crystal, space group, system, functional, remark, result
ScSbS3, -, sheet, PBE, -, directionally averaged hole effective mass (harmonic mean) 0.477 mₑ
trigonal AlInN2, P3m1, -, PBE, -, directionally averaged hole effective mass (harmonic mean) 0.496 mₑ
Sr2TiN2F2, I4/mmm, at 10 GPa, PBE, doubtful: the gap is so narrow that the bands may be inverted, directionally averaged hole effective mass (harmonic mean) 0.815 mₑ
monoclinic TaYPb2S6, C2/m, -, PBE, doubtful, directionally averaged hole effective mass (harmonic mean) 0.513 mₑ
Ba2AlTaO6, P4/mmm, -, PBE, doubtful, directionally averaged hole effective mass (harmonic mean) 1.426 mₑ
Sn2SSe, -, sheet, PBE, -, directionally averaged hole effective mass (harmonic mean) 0.337 mₑ; average in-plane Young's modulus Y_2D 25.84 N/m
clinopyroxene magnesium metagermanate, -, "ε_[001] = +2.4%, uniaxial", LDA, -, directionally averaged hole effective mass (harmonic mean) 1.971 mₑ; strain energy 3.882 meV per atom; applied uniaxial stress (σ > 0 for tension) 4.895 GPa
monoclinic LiCsH4SO5, Cm, (001)-plane biaxial strain: -3%, PBE, doubtful, directionally averaged hole effective mass (harmonic mean) 3.297 mₑ
orthorhombic Cs5Cl3Br2, Cmmm, "ε_[010] = +1%, uniaxial", PBEsol, -, directionally averaged hole effective mass (harmonic mean) 1.206 mₑ; strain energy 0.218 meV per atom; applied uniaxial stress (σ > 0 for tension) 0.232 GPa
hexagonal AlLuSc2O6, P-6m2, -, SCAN, -, directionally averaged hole effective mass (harmonic mean) 1.194 mₑ
GaInS2, -, "sheet, uniaxial ε = +1% along the shortest lattice translation", PBEsol, -, "directionally averaged hole effective mass (harmonic mean) 3.347 mₑ; strain energy 0.586 meV per atom; σ_2D (uniaxial, tensile positive) 0.669 N/m"
Pb2ZrTiO6, P4/mmm, -, PBE, -, directionally averaged hole effective mass (harmonic mean) 0.457 mₑ
rhombohedral ZnMnO3, R32, (0001)-plane biaxial strain: -1.5%, LDA, doubtful, directionally averaged hole effective mass (harmonic mean) 4.015 mₑ
Se5S, P1, -1% uniaxial strain along [001], LDA, -, directionally averaged hole effective mass (harmonic mean) 0.183 mₑ; strain energy 0.523 meV per atom; applied uniaxial stress (σ > 0 for tension) -0.729 GPa
trigonal SnCd5S2Se4, P3m1, -, PBE+D3, doubtful, directionally averaged hole effective mass (harmonic mean) 1.860 mₑ
rhombohedral InYN2, R-3m, cell parameters taken from ScInN2, WC, doubtful, directionally averaged hole effective mass (harmonic mean) 0.398 mₑ
trigonal Cu5AgCl6, P3m1, -, GFN1-xTB (tight binding), -, directionally averaged hole effective mass (harmonic mean) 2.636 mₑ
orthorhombic Ti2SnBaO6, Amm2, -, PBE+U, -, directionally averaged hole effective mass (harmonic mean) 1.298 mₑ
InGa3Se4, P3m1, -, PBE+D3(BJ), -, directionally averaged hole effective mass (harmonic mean) 0.189 mₑ
orthorhombic SnTi2Ba3O9, Amm2, "+2.4% [001] uniaxial strain, lateral dimensions fixed", PBE, doubtful, directionally averaged hole effective mass (harmonic mean) 1.483 mₑ
monoclinic thorium titanate (ThTi2O6), C2/c, "ε_[010] = -0.5%, uniaxial", r2SCAN+rVV10, -, directionally averaged hole effective mass (harmonic mean) 2.383 mₑ
monoclinic AlSc3N4, Pm, "+3% [100] uniaxial strain, lateral dimensions fixed", PBE, -, directionally averaged hole effective mass (harmonic mean) 0.470 mₑ; strain energy 5.762 meV per atom; applied uniaxial stress (σ > 0 for tension) 4.642 GPa
rhombohedral VInC2, R3m, -, AM05, -, directionally averaged hole effective mass (harmonic mean) 0.810 mₑ
calcite-type gallium borate, -, (0001)-plane biaxial strain: -3%, PBE, doubtful, directionally averaged hole effective mass (harmonic mean) 1.727 mₑ; strain energy 25.51 meV per atom